hexagonal GeO2, interstitial nickel / r2SCAN meta-GGA / distance from the Ni atom to its nearest neighbour, O (charge +3) 1.81 Å / distance from the Ni atom to its nearest neighbour, O (charge +2) 1.99 Å / distance from the Ni atom to its nearest neighbour, O (charge +1) 2.02 Å / distance from the Ni atom to its nearest neighbour, O (charge 0) 1.83 Å / distance from the Ni atom to its nearest neighbour, O (charge -1) 1.99 Å
Si(100)-(2×1):F with F–Si–Si–F dimers, C atom (bonded to 3 H and N; C-N 1.45 Å; one of 3 alike) of intact adsorbed HfCp(NMe2)3, adsorbed at an areal density of 0.85/nm² / HSE06 ΔSCF on r2SCAN+rVV10 geometries (remark: not checked against measurements; partly dissociated, with a bond stretched by over 18%; at best metastable, as a reacted form is lower) / core-level C 1s binding-energy shift (relative to C bonded to 3 H and N in gaseous HfCp(NMe2)3) 0.78 eV
a-In-Ga-O (cation ratio In:Ga = 1:2), O atom (bonded to 2 In and 2 Ga; 3.68 Å from the defect) at interstitial H (charge -1; as a hydroxyl; nearest metals Ga at 2.4 Å, Ga at 2.5 Å, Ga at 2.7 Å, Ga at 2.8 Å and In at 3.2 Å) / HSE06 on r2SCAN geometries (remark: such values missed their lab check; a learned potential made the glass; it may ionize in a larger cell; metals trap two of the electrons, and in HSE06 such forms are almost never as stable as charge +1; the sign means little, as η is near 1) / quadrupole coupling C_Q of ¹⁷O 3.74 MHz
wurtzite GaN (space group P63mc), B on Ga's site next to a vacancy of Ga, in its lowest form at each charge / r2SCAN meta-GGA (remark: not checked against measurements) / lowest principal value of the elastic dipole (positive if it expands the crystal) (charge -1, Fermi level at the valence band top) -17.1 eV / middle principal value of the elastic dipole (positive if it expands the crystal) (charge -1, Fermi level at the valence band top) -11.9 eV / highest principal value of the elastic dipole (positive if it expands the crystal) (charge -1, Fermi level at the valence band top) -10.3 eV
aqueous conversion of [Sr(C5H7O2)(OH)(H2O)5] (distorted dodecahedral, singlet, ligand bound by 2 carbonyl O) to [Sr(C5H7O2)(OH)(H2O)7] (capped square antiprismatic, singlet, ligand bound by 1 carbonyl O), balanced by liquid water; ligand, in any protonation state: acetylacetonate / r2SCAN-D4/SMD//B3LYP-D4 with no outer waters (remark: not checked against measurements) / standard Gibbs energy change at 25 °C 10.9 kJ/mol
elementary reaction in which adsorbed [CH3][N]1[Si]2[N]([CH3])[C]12[CH3] forms adsorbed cyclo[C(CH3)N(CH3)SiN(CH3)] on Ru(10-11) / r2SCAN+rVV10//rev-vdW-DF2 (remark: the same calculation in rev-vdW-DF2 missed its lab check; a bond is so stretched that an adsorbate may be little more than its pieces; further bonds break past the saddle) / activation barrier from the adsorbed reactant 0.18 eV
orthorhombic Ni2Si (space group Pnma), substitutional vanadium impurity at the nickel site, lowest of the nonequivalent sites, elemental-reference or zero-vacancy-energy bounds for the rich limits, equilibrium with other compounds disregarded / RPBE on r2SCAN geometries (remark: not checked against measurements) / solution energy (Ni-rich, V from bulk V) 0.57 eV / solution energy (Si-rich, V from bulk V) -0.20 eV
bare monoclinic HfO2(001), surface Hf atom (bonded to 5 O, and to 2 F of the adsorbate; 0.8 Å below the adsorbate-free surface's top heavy atom) beside intact adsorbed WF6, coverage 0.95 per nm² / PBEsol ΔSCF on r2SCAN+rVV10 geometries (remark: its lab check passed, but had no case like this; the surface is metastable, as it has a lower form; at best metastable, as a reacted form is lower; a bond of the surface opens; less sure for a transition metal in a compound) / core-level Hf 4f7/2 binding-energy shift (relative to the substrate's own line) 0.26 eV
bare Nb(110) surface, ordered monolayer of the carboxylic acid C19H38O2 (R-COOH → RCOO* + ½ H2, R = octadecyl), grafting density 5.21 molecules/nm², 2 per simulation cell / r2SCAN+rVV10 on rev-vdW-DF2 geometries (remark: not checked against measurements) / work function of the uncoated surface 4.68 eV
AlN, magnesium–hydrogen complex (Mg_Al–H_i), spin magnetic moments of 1 and 0 μB in charge states -1 and -2, respectively / r2SCAN meta-GGA (remark: one charge is never the lowest (negative U); the pair isn't bound at some charges; from an extrapolated curve; such barriers missed their lab check, and real ones can be far lower) / classical capture barrier from the configuration-coordinate curves (hole capture at charge -2) 0.69 eV
InGaZnO4 quenched into the amorphous state at 3 K ps⁻¹, O atom (bonded to 2 Ga and 1 Zn; 3.77 Å from the defect) at interstitial H (charge -1; as a hydroxyl; nearest metals Zn at 2.5 Å, In at 2.6 Å, In at 2.7 Å, In at 2.7 Å and In at 2.7 Å) / r2SCAN meta-GGA (remark: such values missed their lab check; a learned potential made the glass; metals trap two of the electrons, and in HSE06 such forms are almost never as stable as charge +1; includes a lasting rearrangement of the glass) / quadrupole coupling C_Q of ¹⁷O 3.97 MHz / field-gradient asymmetry η 0.67
a-In–Ga–Zn–O with cation ratio In:Ga:Zn = 3:1:1, H atom (neighbours In at 1.82 Å (which has 4 O), In at 1.93 Å (5 O); nearest O at 2.64 and 2.68 Å) at an O vacancy with one H 3.9 Å away (charge +1; as H on metal; the missing O was bonded to 1 In and 3 Zn; the metals nearest to the vacant site are Zn at 2.0 Å, Zn at 2.1 Å, Zn at 2.4 Å, In at 2.5 Å and In at 3.0 Å) / LAK on r2SCAN geometries (remark: such values missed their lab check, which had only other elements; a learned potential made the glass) / quadrupole coupling C_Q of ²H 0.065 MHz / field-gradient asymmetry η 0.24